Calculated properties

With optB88-vdW, we obtain for In5Al3As8 [R3m, no. 160] (remark: doubtful: it includes the strain energy of another functional's geometry) a ΔH_f of -0.3 eV/atom.
Calculations on AgInSn [P63mc, no. 186] with GGA-PBEsol yield a ΔH_f of 0.0 eV/atom.
Calculations on Sr2PtAgN [P4/mmm] with r²SCAN yield a ΔH_f of -0.6 eV/atom.
Calculations on CsMg4PAs2 [P4/mmm, no. 123] with vdW-DF-cx yield a ΔH_f of -0.7 eV/atom.
With RPA@r²SCAN, we obtain for CdSc2O [R3m] (remark: doubtful: it includes the strain energy of another functional's geometry) a ΔH_f of -1.6 eV/atom.
With DFT-LDA, we obtain for WTiRuNi [Pmmm, no. 47] (remark: doubtful: it includes the strain energy of another functional's geometry) a ΔH_f of -0.2 eV/atom.
Calculations on CuZn2GaS4 [I-4, no. 82] with r²SCAN yield a ΔH_f of -0.9 eV/atom.
Calculations on Re3S5Se [P3m1, no. 156] with HSE06+D3(BJ) yield a ΔH_f of -0.4 eV/atom.
With HSE, we obtain for Y2Au2Al [Cmmm, no. 65] a ΔH_f of -0.8 eV/atom.
Calculations on CuCdGaS3 [Cm, no. 8] with SOGGA yield a ΔH_f of -0.6 eV/atom.
With GGA-PBEsol, we obtain for Rb2AuBi [Cmcm, no. 63] a ΔH_f of -0.4 eV/atom.
Calculations on W2Cr3Si [Amm2, no. 38] with r²SCAN+rVV10 yield a ΔH_f of 0.1 eV/atom.